Calculated properties

Crystal; Case; Theory; Remark; Result
nonpolar layered hexagonal AlN with its layers held flat and silicon substituting for 4.17% of the cations and carbon for 4.17% of the anions; fully relaxed, single Al₄₆Si₂C₂N₄₆ SQS; PBEsol; the same calculation in HSE06 missed its lab check; calculated band gap (counting any defect levels) 3.12 eV
La-doped antipolar orthorhombic Pbca ZrO₂ with 6.25% La on the cation sites and 1.56% charge-compensating O vacancies on the O sites; εxx = εyy = +2% referred to the polar phase's (111) plane, this phase's own lowest-energy orientation, one SQS realization, Zr₃₀La₂O₆₃; r2SCAN+rVV10; not checked against measurements; calculated band gap (counting any defect levels) 4.17 eV
wurtzite ZnO with Al on 12.5% of the cation sites and compensating vacancies on 6.25% of the cation sites; stress-free, one quasi-random Zn39Al6O48 cell; HSE06 on r2SCAN+rVV10 geometries; this method missed its lab check; calculated band gap (counting any defect levels) 2.60 eV
zinc and hafnium co-doped AlN, hexagonal BN-like polymorph with planarity enforced, 8.33% and 8.33% of cation sites respectively; lattice-matched in plane to wurtzite (0001), biaxially strained by +3%, one SQS supercell (Al₄₀Zn₄Hf₄N₄₈); HSE06 on r2SCAN+rVV10 geometries; this method missed its lab check; calculated band gap (counting any defect levels) 3.39 eV
charge-compensated Nd-doped tetragonal ZrO₂ (P42/nmc) with Nd on 6.25% of cation sites and vacancies on 1.56% of O sites; εxx = εyy = +2% referred to the polar phase's (111) plane, this phase's own lowest-energy orientation, one SQS realization, Zr₃₀Nd₂O₆₃; HSE06 on r2SCAN+rVV10 geometries; "not checked against measurements; the tetragonal cell is distorted, and is tetragonal only on average; 4f levels left out"; calculated band gap (counting any defect levels) 5.47 eV
polar orthorhombic (Pca21) ZrO₂ with Ba on 3.12% of the cation sites and W on 3.12% of the cation sites; fully relaxed, single Zr₃₀BaWO₆₄ SQS; PBEsol; not checked against measurements; calculated band gap (counting any defect levels) 2.38 eV
lutetium-doped HfO₂ in the polar Pca2_1 phase, Lu on 6.25% of cation sites with compensating V_O on 1.56% of O sites; (001) film, 0% biaxial strain, one Hf₃₀Lu₂O₆₃ SQS, lowest-barrier unconstrained switching path found, 32 f.u.; HSE06 on r2SCAN+rVV10 geometries; -; calculated band gap (at the transition state) 5.26 eV
polar orthorhombic (Pca21) ZrO₂ with La on 6.25% of the cation sites and Mo on 3.12% of the cation sites; stress-free, single Zr₂₉La₂MoO₆₄ special quasirandom structure, collective polarization reversal through the Pbcm intermediate with oxygen crossing the cation planes; HSE06 on r2SCAN+rVV10 geometries; -; calculated band gap (at the transition state) 3.21 eV
zb-AlN:Ca,Sn with Ca on 25% and Sn on 25% of cation sites; fully relaxed, single Al₂₄Ca₁₂Sn₁₂N₄₈ SQS; HSE06 on r2SCAN+rVV10 geometries; this method missed its lab check; calculated band gap (counting any defect levels) 1.53 eV
a (110) superlattice of perovskite BaTiO3 and BaZrO3; 1 and 1 cation planes in turn, stress-free, space group P4mm; DD-PBE0 on r2SCAN+rVV10 geometries; not checked against measurements; calculated band gap 4.13 eV
charge-compensated Ga-doped tetragonal ZrO₂ (P42/nmc) with Ga on 6.25% of cation sites and vacancies on 1.56% of O sites; εxx = εyy = +1% referred to the polar phase's (001) plane, this phase's own lowest-energy orientation, one SQS realization, Zr₃₀Ga₂O₆₃; HSE06 on r2SCAN+rVV10 geometries; not checked against measurements; calculated band gap (counting any defect levels) 5.34 eV
zinc blende AlN with C on 4.17% of the anion sites and O on 4.17% of the anion sites; stress-free, Al48C2N44O2 cell; r2SCAN+rVV10; the same calculation in HSE06 missed its lab check; calculated band gap (counting any defect levels) 2.98 eV
Ca-doped antipolar orthorhombic Pbca HfO₂ with 6.25% Ca on the cation sites and 3.12% charge-compensating O vacancies on the O sites; εxx = εyy = +2% referred to the polar phase's (111) plane, this phase's own lowest-energy orientation, one SQS realization, Hf₃₀Ca₂O₆₂; r2SCAN; not checked against measurements; calculated band gap (counting any defect levels) 4.24 eV
1L MgBr₂ on 1L GaSe with parallel alignment and AbbA-CaB stacking order; bottom-up stacking notation, uppercase anions, strained into a commensurate 1×1 cell; r2SCAN+rVV10; not checked against measurements; calculated band gap 2.35 eV
polar orthorhombic Hf₀.₅Zr₀.₅O₂ (Pca2₁) with N on 3.12% of anion sites, charge-compensated by vacancies on 1.56% of O sites; εxx = εyy = 0% referred to the polar phase's (111) plane, this phase's own lowest-energy orientation, one SQS realization, Hf₁₆Zr₁₆O₆₁N₂; HSE06 on r2SCAN+rVV10 geometries; not checked against measurements; calculated band gap (counting any defect levels) 4.64 eV
monoclinic (P21/c) ZrO2 with Sn on 6.25% of the cation sites; clamped to the polar phase's (001) plane at 0% biaxial strain, in its own lowest orientation, one quasi-random Zr30Sn2O64 cell; HSE06 on r2SCAN+rVV10 geometries; not checked against measurements; calculated band gap (counting any defect levels) 5.14 eV
rocksalt-structured Al₀.₆₇Sc₀.₃₃N with 4.17% of its cation sites taken by Mg and 4.17% by Si; fully relaxed, single Al₂₈Sc₁₆Si₂Mg₂N₄₈ SQS; LDA; the same calculation in HSE06 missed its lab check; calculated band gap (counting any defect levels) 1.18 eV
polar orthorhombic ZrO₂ (space group Pca2_1) with 6.25% of the cations replaced by Al and 3.12% of the anions replaced by H; fully relaxed, single Zr₃₀Al₂O₆₂H₂ SQS; HSE06; not checked against measurements; calculated band gap (counting any defect levels) 5.32 eV
indium and lanthanum co-doped AlN, hexagonal BN-like polymorph with planarity enforced, 8.33% and 8.33% of cation sites respectively; fully relaxed, single Al₄₀In₄La₄N₄₈ SQS; PBEsol; the same calculation in HSE06 missed its lab check; calculated band gap (counting any defect levels) 2.03 eV
tetragonal P42/nmc ZrO₂ with Sc substituting 3.12% of the cation sites and H substituting 1.56% of the anion sites; fully relaxed, single Zr₃₁ScO₆₃H SQS; HSE06 on r2SCAN+rVV10 geometries; not checked against measurements; calculated band gap (counting any defect levels) 5.39 eV
cadmium-doped wurtzite ZnS (4.17% of cation sites); fully relaxed, single Zn₄₆Cd₂S₄₈ SQS; r2SCAN; the same calculation in HSE06 missed its lab check; calculated band gap (counting any defect levels) 2.70 eV
calcium-doped wurtzite Zn₀.₆₇Mg₀.₃₃O (16.7% of cation sites); fully relaxed, single Zn₂₄Mg₁₆Ca₈O₄₈ SQS; r2SCAN+rVV10; the same calculation in HSE06 missed its lab check; calculated band gap (counting any defect levels) 2.44 eV
Mg+Nb co-substituted ZrO₂ with the tetragonal P42/nmc structure (cation-site fractions: 3.12% Mg, 6.25% Nb); fully relaxed, single Zr₂₉Nb₂MgO₆₄ SQS; HSE06 on r2SCAN+rVV10 geometries; not checked against measurements; calculated band gap (counting any defect levels) 4.97 eV
wurtzite GaN with Li on 12.5% of the cation sites and Zr on 25% of the cation sites; stress-free, one quasi-random Ga30Zr12Li6N48 cell, uniform polarization reversal through the layered hexagonal structure; HSE06 on r2SCAN+rVV10 geometries; -; calculated band gap (at the transition state) 2.55 eV